As5Ga4In2P (space group Pm)
functional: PET-MAD-S 1.6 (machine-learned potential)
θD^el: 298.9 K

As2BGa (space group P-4m2)
functional: DFT (PBEsol)
θD^el: 446.3 K

AlNbO4 (space group P21)
functional: DFT (PBEsol)
θD^el: 713.0 K

ordered PdGe0.5Si0.5 (space group P4/mmm)
functional: DFT (PBE)
θD^el: 218.6 K

ordered Zr0.5Hf0.5N (space group P4/mmm)
functional: DFT (PBEsol)
θD^el: 581.1 K

AsGaIn2Sb2 (space group Imm2)
functional: MACE-MPA-0 (machine-learned potential)
θD^el: 205.8 K

Co3Fe (space group Pm-3m)
functional: DFT (PBE)
θD^el: 466.6 K

BeTe2Zn (space group P3m1)
functional: DFT (PBEsol)
θD^el: 263.9 K

α-Zr (space group P63/mmc)
functional: r2SCAN meta-GGA
θD^el: 291.1 K
observed: Debye temperature 290 K (calorimetric, low-temperature limit)

AlGa3P2Sb2 (space group Amm2)
functional: PET-MAD-S 1.6 (machine-learned potential)
θD^el: 321.9 K

GeN4Sn2 (space group Pm)
functional: MACE-MPA-0 (machine-learned potential)
θD^el: 341.5 K

ordered Sn0.5Si0.5 (space group P21)
functional: PET-OMat-S (machine-learned potential)
θD^el: 256.2 K

SrPbTi2O6 (space group Pmm2)
functional: DFT (PBEsol)
θD^el: 480.8 K

ordered Hf0.5Ti0.5N (space group P4/mmm), constrained to the HfZrN2 lattice
functional: r2SCAN meta-GGA
θD^el: 565.4 K

Al2BGaN4 (space group Pmm2)
functional: MACE-MPA-0 (machine-learned potential)
θD^el: 828.3 K

4H diamond (C) (space group P63/mmc)
functional: r2SCAN meta-GGA
θD^el: 2279 K
observed: C (diamond, Fd-3m): Debye temperature 2200 K (approximate value)

CSi9 (space group Imm2)
functional: GFN1-xTB (tight binding)
θD^el: 589.6 K

LaZn (space group Pm-3m), constrained to the YZn lattice
functional: DFT (PBE)
θD^el: 235.8 K

FeMo (space group Pm-3m)
functional: vdW-DF-cx
θD^el: 350.1 K

CoGa2 (space group P4/mmm)
functional: DFT (PBE)
θD^el: 370.2 K

AlGa2NP2 (space group Imm2)
functional: PET-OMat-S (machine-learned potential)
θD^el: 503.7 K

Na3Li2Cl5 (space group C2/m)
functional: AM05
θD^el: 332.2 K

AsGaInN (space group R3m)
functional: DFT-LDA
θD^el: 323.1 K

Pt3V (space group Pm-3m)
functional: DFT-LDA
θD^el: 364.7 K

C2HfSi (space group P63mc)
functional: DFT (PBE)
θD^el: 397.0 K

ordered Sn0.5Ge0.5S (space group Cm)
functional: DFT (PBE)
θD^el: 251.9 K

B11 ZrAg (space group P4/nmm)
functional: DFT (PBEsol)
θD^el: 310.0 K

BiClLiP (space group Pmn21)
functional: DFT (PBEsol)
θD^el: 222.8 K

ordered In0.5Ga0.5As (space group Amm2)
functional: DFT (PBE)
θD^el: 269.3 K

B1 BeSe
functional: PET-OMat-S (machine-learned potential)
θD^el: 421.5 K

Al3As2P (space group Imm2)
functional: GFN1-xTB (tight binding)
θD^el: 367.6 K

AlBN2 (space group P-4m2)
functional: DFT (PBEsol)
θD^el: 1193 K